First-principles data

amorphous InGaZnO4, Ga atom (bonded to 4 O; 3.99 Å from the defect) at an O vacancy holding one H (charge +1; as H on metal; the missing O was bonded to 1 In, 1 Ga and 2 Zn; nearest metals Ga at 2.0 Å, Zn at 2.2 Å, Zn at 2.4 Å, In at 3.0 Å and Ga at 3.1 Å) | HSE06 on r²SCAN geometries (remark: such values missed their lab check; a learned potential made the glass) | C_Q (e²qQ/h) of ⁷¹Ga: -15.3 MHz
otherwise Cl-covered Ge(001)-2×1, reaction Cl* + H* → HCl(g) (recombinative desorption) at the two atoms of one dimer (Ge-Cl and Ge-H), 2.56 nm² cell | HSE06-D3(BJ)//r²SCAN+rVV10 (remark: r2SCAN+rVV10 missed its lab check on barriers) | energy barrier: 1.61 eV | ΔE‡_rev (adsorbed products): 0.19 eV | overall energy barrier including desorption (largest rise from any state to a later one): 1.92 eV
Mo(CH$_3$NCH$_2$) on Mo(321) | rev-vdW-DF2 (remark: this method missed its lab check) | E$_f$ (vs. Mo(s), CH$_4$(g), NH$_3$(g), H$_2$(g)): 0.94 eV
Ru(0001) at a terrace loading of 4.0 F/nm², etch step *RuOF2 + *F → RuOF3(g) (the Ru is an adatom, and takes F from the terrace), 1.01 nm² cell | rev-vdW-DF2//r²SCAN+rVV10 (remark: not checked against measurements; other bonds change too) | ΔE$_{rxn}$ before desorption of the products: 0.07 eV